{"formula": "Mg5PbSSe5", "sg": "R3", "xc": "r2SCAN", "formation energy from the elements [eV per atom]": -1.30}
{"formula": "Cl5Na4Tl", "sg": "Immm", "xc": "vdW-DF-cx", "bulk modulus B [GPa]": 24}
{"formula": "V2SSe3", "sg": "Pmn21", "case": "+1.5% biaxial strain in the (001) plane", "xc": "r²SCAN+rVV10", "remark": "doubtful: the average over energy may be far from the value at the Fermi level itself, and can even change the other way", "N(E) within ~0.4 eV of EF [states/eV per atom]": 0.498}
{"formula": "ordered RuAs1.5P0.5", "sg": "Pm", "case": "-2.4% biaxial strain parallel to (001)", "xc": "HSE06", "calculated Eg^dir [eV]": 1.693, "strain energy Es [meV/atom]": 26.43, "mean in-plane stress (negative in compression) [GPa]": -11.34}
{"formula": "ordered Ge2.5Si1.5C3", "sg": "Cm", "case": "+1% biaxial strain parallel to (001)", "xc": "r2SCAN", "V/N [Å³/atom]": 13.0}
{"formula": "Cr2MoN4V", "sg": "P-6m2", "case": "-2.25% biaxial strain parallel to (0001)", "xc": "r2SCAN", "N(E) within ~0.2 eV of EF [states/eV per atom]": 0.445, "strain energy Es [meV/atom]": 20.75, "mean in-plane stress (negative in compression) [GPa]": -17.84}
{"formula": "In2NY6", "sg": "Fm-3m", "xc": "MACE-MPA-0 (machine-learned potential)", "formation energy from the elements [eV per atom]": -0.68}
{"formula": "ordered Hf0.75Zr0.25S2", "sg": "R-3m", "case": "+3.6% uniaxial strain parallel to [1-100]", "xc": "SCAN0", "remark": "doubtful: the step to a band edge, which was taken from another method's bands, may not hold here", "calculated bandgap [eV]": 2.71}
{"formula": "CoPd2Zn", "sg": "P4mm", "xc": "MACE-MPA-0 (machine-learned potential)", "bulk modulus B [GPa]": 149}
{"formula": "O8Pb6Si", "sg": "F-43m", "xc": "HSE06", "calculated bandgap [eV]": 3.20}
{"formula": "Ba2CdOsO6", "sg": "Fm-3m", "xc": "PBEsol", "bulk modulus B [GPa]": 134}
{"formula": "S7SeSn3Ti", "sg": "R3m", "case": "-1% uniaxial strain parallel to [0001]", "xc": "evGW@r²SCAN", "calculated bandgap [eV]": 1.56}
{"formula": "sodium hexafluoroscandate", "sg": "Fm-3m", "xc": "DD-PBE0", "calculated bandgap [eV]": 11.42}
{"formula": "Cr5Ga2C3", "sg": "R-3m", "case": "at 4 GPa", "xc": "r2SCAN", "change in cell volume [%]": -1.770}
{"formula": "Mo2Re2S7Se", "sg": "P3m1", "case": "external pressure of 1.5 GPa", "xc": "r²SCAN+D3(BJ)", "N(E) within ~0.4 eV of EF [states/eV per atom]": 0.478}
{"formula": "Cd4S2SeTe", "sg": "P3m1", "case": "-3% uniaxial strain parallel to [0001]", "xc": "MACE-MPA-0 (machine-learned potential)", "V/N [Å³/atom]": 29.5}
{"formula": "Co3CuTaTi", "sg": "R3m", "xc": "PET-OMat-S (machine-learned potential)", "V/N [Å³/atom]": 12.7}
{"formula": "TaNbPt3", "sg": "P4mm", "xc": "r2SCAN", "density [g/cc]": 17.33, "average nearest-neighbor distance [Å]": 2.731, "a [Å]": 3.383, "c-axis length [Å]": 14.38, "average distance from the Pt site to its first coordination shell [Å]": 2.795}
{"formula": "As2BiCd4K4Sb", "sg": "I4mm", "case": "-2.4% biaxial strain parallel to (110)", "xc": "AM05", "V/N [Å³/atom]": 28.8}
{"formula": "Ga4La5", "sg": "C2/m", "case": "using the La5Si4 cell parameters", "xc": "HISS", "calculated bandgap [eV]": 0.00}
{"formula": "SrCuMnGe2", "sg": "I-4m2", "xc": "r2SCAN", "bulk modulus B [GPa]": 72}
{"formula": "Al8Cu3PtRu4", "sg": "Amm2", "xc": "r2SCAN", "formation energy from the elements [eV per atom]": -0.66}
{"formula": "Al3C3Sc", "sg": "P6_3/mmc", "xc": "HSE06", "calculated Eg^dir [eV]": 2.323, "hole effective mass (harmonic mean over directions) [mₑ]": 0.328}
{"formula": "Hf2LiN3", "sg": "P-3m1", "xc": "BEEF-vdW", "θD^el [K]": 433.7}